Calculated properties

| crystal | system | theory | remark | result |
|---|---|---|---|---|
| gaseous CoHI(CO)2(NO) | - | ωB97M-V//ωB97X-D3(BJ) | spin-contaminated | energy of the triplet relative to the singlet 32.8 kJ/mol |
| gaseous Ni(tmeda)(SiH3)Cl | tmeda: tetramethylethylenediamine | ωB97M-V//ωB97X-D3(BJ) | - | energy of the triplet relative to the singlet 4.5 kJ/mol |
| gaseous Cu(NH2)2Cl | - | PW6B95-D3(BJ)//ωB97X-D3(BJ) | spin-contaminated | energy of the triplet relative to the singlet 11.9 kJ/mol |
| gaseous RuOF4 | - | PW6B95-D3(BJ)//ωB97X-D3(BJ) | - | energy of the triplet relative to the singlet 29.9 kJ/mol |
| gaseous MoCp(CO)(NO) | - | r2SCAN-D4//ωB97X-V | - | energy of the triplet relative to the singlet 19.1 kJ/mol |
| gaseous HfI2 | - | PBE0-D3(BJ) | - | energy of the triplet relative to the singlet 17.9 kJ/mol |
| gaseous TaMe3 | - | ωB97M-V//PBE0-D3(BJ) | spin-contaminated; a ground state's spin is unsure | energy of the triplet relative to the singlet 8.1 kJ/mol |
| gaseous [W(NMe2)5]2 | - | ωB97M(2)//PBE0-D3(BJ) | a ground state's spin is unsure | energy of the triplet relative to the singlet 0.0 kJ/mol |
| gaseous YCl | - | r2SCAN-D4//PBE0-D3(BJ) | - | energy of the triplet relative to the singlet 24.7 kJ/mol |
| gaseous Rh(C2H5)Cl2 | - | PW6B95-D3(BJ)//ωB97X-D3(BJ) | a ground state's spin is unsure | energy of the triplet relative to the singlet 8.5 kJ/mol |
| gaseous Mo(N(CH3)2)3Cl | - | PBE0-D3(BJ)//ωB97X-D3(BJ) | - | energy of the triplet relative to the singlet 8.4 kJ/mol |
| gaseous IrH(SiH3)Cl3 | - | ωB97M-V//ωB97X-D3(BJ) | a ground state's spin is unsure; a species has a lower, rearranged form; strong spin-orbit coupling is left out | energy of the triplet relative to the singlet 16.5 kJ/mol |
| gaseous RhCl3 | - | PBE0-D3(BJ)//ωB97X-D3(BJ) | a ground state's spin is unsure | energy of the triplet relative to the singlet -10.5 kJ/mol; energy of the quintet relative to the singlet 11.1 kJ/mol |